DFT results

When oxygen vacancy in amorphous In–Ga–Zn–O (In:Ga:Zn = 2:3:1) (Δμ = 0 relative to ½O2, EF = CBM, sample 3 with 174 atoms) is calculated with HSE06 (relaxed in HSE06) (remark: a learned potential made the glass; not checked against measurements), the lowest formation energy plus long-range migration barrier (charge +2) is 3.82 eV.

We ran r2SCAN on interstitial O in a stack of amorphous HfO2 between TiN(001) electrodes with 5.2 more O per nm² (4.3 Å from the electrode's outer plane at interface 1, in the amorphous HfO2, 8.6×10¹³ per cm²) (remark: one site in one model; includes a wider rearrangement of the stack; another form of the defect shifts it differently; only its sign was checked against measurements) and found that its shift of the electron barrier (positive if the effective work function rises) is 0.49 eV.

We ran B2GP-PLYP-D3(BJ)//ωB97X-D3(BJ) on the gas-phase dissociative ionization e⁻ + WF5(OSiMe3) → WF5⁺ + OSiMe3 + 2 e⁻ (remark: not checked against measurements) and found that its thermochemical threshold energy at 0 K is 13.94 eV.

We ran a collision-limit estimate on CCSD(T)//PBE0-D3(BJ) on the gas-phase reaction Cd(NEt2)2 → Cd(NEt2) + NEt2 (remark: not checked against measurements; a large T1 diagnostic; the program warned about an electronic state) and found that its log10 of an upper bound on the high-pressure rate constant in s⁻¹ (200 °C) is -8.5, its log10 of an upper bound on the high-pressure rate constant in s⁻¹ (300 °C) is -3.5 and its log10 of an upper bound on the high-pressure rate constant in s⁻¹ (400 °C) is 0.1.